First-principles data

At the r2SCAN+rVV10 shifted to the HSE06 gap level, Mo(PO4)2 (space group P-3m1) shows a calculated onset above band gap of 0.01 eV, an onset of direct absorption at 10 per μm of 2.55 eV, a direct absorption at 589 nm of 0.00 per μm and an efficiency of an ideal solar cell 0.5 μm thick by direct absorption of 17.2 %. According to r2SCAN shifted to the HSE06 gap, BaCaCuO3 (space group C2/m) has a calculated onset above band gap of 0.66 eV, an onset of direct absorption at 10 per μm of 3.30 eV, a direct absorption at 589 nm of 0.00 per μm and an efficiency of an ideal solar cell 0.5 μm thick by direct absorption of 1.9 %.